Calculated properties

formula; space group; method; result
Ba₂IP; R3̄m, #166; PET-OMat-S (machine-learned potential); "shear modulus (Hill average) 12.90 GPa; Young's modulus (Hill average) 32.75 GPa; elastic constant C11 44.48 GPa; elastic constant C12 12.26 GPa; elastic constant C13 16.47 GPa; elastic constant C33 34.04 GPa"
cobalt aluminum lead silicide (Co₂Al₂PbSi); Imma, #74; MACE-MPA-0 (machine-learned potential); "shear modulus (Hill average) 52.41 GPa; Young's modulus (Hill average) 134.6 GPa; Poisson's ratio (Hill average) 0.284; longitudinal speed of sound in a polycrystal 4.928 km/s; transverse speed of sound in a polycrystal 2.707 km/s; elastic Debye temperature 358.4 K"
CdIn₂S₂Se₂; C2, #5; PET-OMAD-S (machine-learned potential); "shear modulus (Hill average) 15.39 GPa; Young's modulus (Hill average) 38.93 GPa; Poisson's ratio (Hill average) 0.265; longitudinal speed of sound in a polycrystal 3.098 km/s; transverse speed of sound in a polycrystal 1.753 km/s; elastic Debye temperature 194.1 K"
LaYCu2Si2; P-3m1; PET-MAD-S 1.6 (machine-learned potential); "shear modulus (Hill average) 45.82 GPa; Young's modulus (Hill average) 115.9 GPa; elastic constant C11 164.7 GPa; elastic constant C12 53.09 GPa; elastic constant C13 53.70 GPa; elastic constant C33 105.4 GPa"
CdPt2Si2; C2/m; PET-OMAD-S (machine-learned potential); "shear modulus (Hill average) 53.30 GPa; Young's modulus (Hill average) 141.9 GPa; Poisson's ratio (Hill average) 0.331; longitudinal speed of sound in a polycrystal 4.354 km/s; transverse speed of sound in a polycrystal 2.189 km/s; elastic Debye temperature 286.0 K"
TaMoPt₂ intermetallic; Cmmm, #65; PET-OMAD-S (machine-learned potential); "shear modulus (Hill average) 146.3 GPa; Young's modulus (Hill average) 373.6 GPa; Poisson's ratio (Hill average) 0.277; longitudinal speed of sound in a polycrystal 5.121 km/s; transverse speed of sound in a polycrystal 2.844 km/s; elastic Debye temperature 379.8 K"
BaSr2In; I4/mmm; PET-OMat-S (machine-learned potential); "shear modulus (Hill average) 7.65 GPa; Young's modulus (Hill average) 19.19 GPa; elastic constant C11 29.52 GPa; elastic constant C12 5.34 GPa; elastic constant C13 8.62 GPa; elastic constant C33 15.81 GPa"
InAlPBi; P-4m2; LDA; "shear modulus (Hill average) 24.58 GPa; Young's modulus (Hill average) 64.49 GPa; elastic constant C11 92.63 GPa; elastic constant C12 34.23 GPa; elastic constant C13 44.86 GPa; elastic constant C33 81.04 GPa"